According to hybrid DFT (HSE06), the germanium-silicon pair (GeZr–SiZr) in monoclinic zirconium(IV) oxide (No. 14) (remark: some electrons of Ge_Zr–Si_Zr(-4) may be the host's own; a level of Ge_Zr–Si_Zr may be missing) has a transition level above valence band (-2/-4) of 5.28 eV and a transition level below conduction band (-2/-4) of 0.01 eV.